According to r2SCAN+U, CuMn₃Cr₂P₆O₂₄ in P1 has a calculated band gap of the insulating spin channel of 2.66 eV.